When TlInO2 (R-3m, rhombohedral) is calculated with r2SCAN, the ΔEf is -1.34 eV atom⁻¹.
When HfNbB4 (Immm, orthorhombic) is calculated with r2SCAN, the imaginary part of the dielectric constant due to interband transitions at 3 eV is 13 and the imaginary part of the dielectric constant due to interband transitions at 5 eV is 9.4.
When K2Ge2Se5 (P21/m, monoclinic) is calculated with r2SCAN, the r2SCAN-calculated gap in the absence of spin-orbit effects is 2.35 eV.
When Y5Ge2Bi (I4/mcm, tetragonal) is calculated with r2SCAN, the 11 component of the elastic stiffness tensor in Voigt notation is 119 GPa, the 12 component of the elastic stiffness tensor in Voigt notation is 29.7 GPa, the 13 component of the elastic stiffness tensor in Voigt notation is 44.2 GPa, the 33 component of the elastic stiffness tensor in Voigt notation is 98.7 GPa, the 44 component of the elastic stiffness tensor in Voigt notation is 42.2 GPa and the 66 component of the elastic stiffness tensor in Voigt notation is 34.5 GPa.
When KFeUS3 (Cmcm, orthorhombic) is calculated with r2SCAN, the spontaneous magnetization is 0.081 T and the spin polarization at the Fermi level is -100 %.
We ran r2SCAN on MnPd2Cu5 (Pbam, orthorhombic) and found that its electric field gradient (EFG) Vzz at manganese nuclei is 3.17 ×10²¹ V/m², its η of the EFG at Mn is 0.01, its abs(CQ) for Mn is 25.3 MHz, its highest NQR transition frequency for Mn is 7.59 MHz, its electric field gradient (EFG) Vzz at palladium nuclei is -1.34 ×10²¹ V/m² and its η of the EFG at Pd is 0.04.
We ran r2SCAN on CaYPd2In4 (Amm2, orthorhombic) and found that its maximum ρλ over the transport axes is 20.0 ×10⁻¹⁶ Ω m².
We ran r²SCAN+rVV10 on C28H28CuN2O8 (P-1) and found that its site-resolved magnetic moment (N) is 0.05 μ_B and its site-resolved magnetic moment (Cu) is 0.67 μ_B.
When GdMg3 (Fm-3m, cubic) is calculated with r2SCAN, the wavelength of the reflectance dip is 420 nm and the reflectance at the local minimum of the reflection spectrum is 49 %.
When La3EuO4Cl4 (Pmm2, orthorhombic) is calculated with r2SCAN, the conduction-band density-of-states effective mass is 6.2 m₀, the 300 K effective density of conduction-band states NC is 3.9e+20 cm^-3, the spacing of the two lowest conduction bands in the spin channel of the CBM is 4.00 eV, the energy offset to the CBM of the other spin channel is 3.76 eV, the hole mass is 5.3 m₀ and the mh* (DOS) is 2.7 m₀.
When La6Rh3Sn (P21/m, monoclinic) is calculated with r2SCAN, the La 5d projected DOS at the Fermi level (states/eV per La atom) is 0.82, the La 4f projected DOS at the Fermi level (states/eV per La atom) is 0.073, the Rh 4d projected DOS at the Fermi level (states/eV per Rh atom) is 0.11, the Sn 5s projected DOS at the Fermi level (states/eV per Sn atom) is 0.014 and the Sn 5p projected DOS at the Fermi level (states/eV per Sn atom) is 0.36.
We ran r2SCAN on Sr5Ir (Pmma, orthorhombic) and found that its average partial charge on strontium by Bader partitioning is 0.57 e and its average partial charge on iridium by Bader partitioning is -2.85 e.